First-principles data

[r2SCAN] Sn3Ge5Si2O20 (P2): magnetic moment = 0.0 μ_B/atom
[PBEsol, with the gap widened to HSE06's] zinc-blende CdTe (F-43m): ion-clamped dielectric constant (E_g increased to the HSE06 value) = 7.3, total (electronic + ionic) dielectric constant with the gap shifted to that of HSE06 = 10.4